First-principles data

a (010)-oriented Ga<sub>2</sub>BP<sub>3</sub> surface [Cm, No. 8] (10.9-Å-thick slab) was studied in HISS, where its electron affinity (EA) equals 4.71 eV.
Rubidium replacing potassium in RuK2F2Cl4 [C2/m, no. 12] (1 in 8) was studied in PBEsol, where its a equals 11.11 Å, its b equals 6.955 Å, its c-axis length equals 6.888 Å, its d<sub>avg</sub> (doped site to nearest atom) equals 2.845 Å and its atomic volume change ΔΩ/Ω<sub>0</sub> equals 1.179 %.
Molybdenum replacing antimony (Mo<sub>Sb</sub>) in Sc<sub>2</sub>SbO<sub>2</sub> [I4/mmm, No. 139] (substituted fraction x = 1/5) was studied in HSE06, where its substitution energy equals 2.45 eV.
A neutral silicon vacancy defect (v<sub>Si</sub>) in a sheet of silicon(II) sulfide (48 atoms/cell) was studied in LDA, where its computed max. energy gap near E<sub>F</sub> equals 0.322 eV and its computed E<sub>gap</sub> (HOMO-LUMO) equals 0.322 eV.